Simulation summary

crystal & symmetry & system & method & result \\
\hline
CuAgZnSiSTe3 & P1 & +0.8% biaxial strain in the (001) plane & HSE06 & maximum distance from Ag to its first-shell neighbors 2.777 Å; strain perpendicular to the (001) plane -0.967 % \\
AcAg$_2$BS$_4$ & I222 & -1.2% uniaxial strain along [100] & r2SCAN & maximum distance from Ag to its first-shell neighbors 2.578 Å; average Poisson strain 0.441 % \\
CoPdAgIn & Pmmm & - & r2SCAN & maximum distance from Ag to its first-shell neighbors 2.876 Å \\
SrAgIn & Imm2 & - & r2SCAN & maximum distance from Ag to its first-shell neighbors 3.598 Å \\
Ba$_2$Cu$_3$AgO$_4$ & C2/m & +1% uniaxial strain along [010] & r2SCAN & maximum distance from Ag to its first-shell neighbors 2.091 Å; average Poisson strain -0.255 % \\
AuAgIn$_3$Sn & Pmm2 & at 1.5 GPa & r2SCAN & maximum distance from Ag to its first-shell neighbors 2.857 Å; relative volume change -2.200 % \\
YAgSSe & Cmm2 & +2.25% uniaxial strain along [010] & r2SCAN & maximum distance from Ag to its first-shell neighbors 2.686 Å; average Poisson strain -0.653 % \\
Ti$_2$AgAl$_3$ & Cmmm & -1.5% biaxial strain in the (010) plane & r2SCAN & maximum distance from Ag to its first-shell neighbors 2.879 Å; strain perpendicular to the (010) plane 1.126 % \\
Ag$_4$Al$_3$ & Immm & +1% biaxial strain in the (001) plane & r2SCAN & maximum distance from Ag to its first-shell neighbors 3.005 Å; strain perpendicular to the (001) plane -0.771 % \\
AuAg2 & C2/m & -0.75% biaxial strain in the (001) plane & r2SCAN & maximum distance from Ag to its first-shell neighbors 2.929 Å; strain perpendicular to the (001) plane 0.962 % \\
K2Ag2ThS4 & C2/m & +1.6% uniaxial strain along [100] & HSE06 & maximum distance from Ag to its first-shell neighbors 2.943 Å; average Poisson strain -0.327 % \\